Calculated properties

We ran ωB97M-V/SMD//B3LYP-D4 on the intermediate in the aqueous cleavage of the Si-C bond of SiF3-CH2OH (a cluster model of a low-k film, as made or after a plasma) by HF (3 further explicit waters, etchant at 1 mol/L, associative path; at this point: adduct) and found that its Wiberg bond index (WBI) for the Si-C bond to the departing group is 0.75, its intrinsic atomic orbital partial charge on the central silicon atom is 1.94 e and its partial charge on the leaving carbon from intrinsic atomic orbital analysis is -0.50 e.
When the intermediate in the aqueous cleavage of the Si-C bond of Si(OH)2-CH2 in the ring Si(OH)2CH2(SiH2CH2) (a cluster model of SiC or SiCO) by HF (3 further explicit waters, etchant at 1 mol/L, associative path; at this point: adduct) is calculated with ωB97M-V/SMD//B3LYP-D4, the Wiberg bond index (WBI) for the Si-C bond to the departing group is 0.65, the intrinsic atomic orbital partial charge on the central silicon atom is 1.71 e, the partial charge on the leaving carbon from intrinsic atomic orbital analysis is -1.13 e and the new-bond Si–F Wiberg index is 0.42.